[r2SCAN+rVV10] SiH3 on α-cristobalite SiO2(101) with 2.4 trimethylsiloxy and 2.4 OH groups per nm², coverage 0.61 per nm², reacted: split into SiCH5 (with CH3 from the surface, unbound) and H (on Si), 1 Si-H bond opened (remark: not checked against measurements; one of several forms of this termination; other products may be lower): reactive chemisorption energy, gas-phase reference (negative = exothermic) = -0.23 eV
[rev-vdW-DF2//r2SCAN+rVV10] AlMeCl2 adsorbed on Si(100)-(2×1), with one Cl on each dimer atom, coverage 0.85 per nm², reacted: split into AlCl3 (with Cl from the surface, unbound) and CH3 (on Si), 1 Al-C bond opened (remark: not checked against measurements; counts from the monomer, though the vapour can be largely dimers; other products may be lower): reactive chemisorption energy, gas-phase reference (negative = exothermic) = -0.91 eV